[MS2] B19 TiAu in Pmma, #51: magnetic moment = 0.56 μB per atom
[WC] Sr2FeCuO4 in Amm2, #38, superlattice with 1/1 periodicity: magnetic moment = 0.46 μB per atom